Ga4AlP3Sb2 [Cm], Ge dopant on a Ga site (GeGa) (site 2 of 4), 1/12 substitution / PET-MAD-S 1.6 (machine-learned potential) / substitution energy 0.97 eV
Y2CSe [P63/mmc], Sb dopant on a Se site (SbSe), 1/8 substitution / rev-vdW-DF2 (remark: doubtful: it includes the strain energy of another functional's geometry) / substitution energy 3.01 eV
LiIrSn4 [Fmmm], Au dopant on a Li site (AuLi), 1/4 substitution / PBEsol / substitution energy 1.15 eV
Pt2PdAl [P4/mbm], Ga substituting for Al, 1 in 8 / HSE06 / substitution energy 0.82 eV
antifluorite Mg2Ge, P dopant on a Mg site (PMg), 1/16 substitution / vdW-DF-C09 (remark: doubtful: it includes the strain energy of another functional's geometry) / substitution energy 1.92 eV
Be3CdZn2Te6 [P3m1], Cl dopant on a Te site (ClTe) (site 2 of 6), 1/24 substitution / r2SCAN+rVV10 (remark: doubtful: it includes the strain energy of another functional's geometry) / substitution energy 0.67 eV
B2 CoFe [Pm-3m], V substituting for Co, 1 in 16 / PET-OMat-S (machine-learned potential) / substitution energy 0.00 eV
Pt2Si [P31m], Al dopant on a Pt site (AlPt) (11-fold site), 1/18 substitution / HSE06 (remark: doubtful: the cell's symmetry or starting geometry may have kept it from a lower structure) / substitution energy 0.35 eV